{"formula": "beta-CuCNS", "sg": "R3m", "xc": "DFT-PBEsol", "energy of formation [eV per atom]": 0.2}
{"formula": "SnSi₅", "sg": "P3m1", "xc": "PET-OMat-S (machine-learned potential)", "energy of formation [eV per atom]": 0.1}
{"formula": "LuVN₂", "sg": "P6₃/mmc", "xc": "hybrid DFT (HSE06)", "remark": "doubtful: it includes the strain energy of another functional's geometry", "energy of formation [eV per atom]": -1.4}
{"formula": "BaPdP", "sg": "P63/mmc", "xc": "AM05", "energy of formation [eV per atom]": -1.0}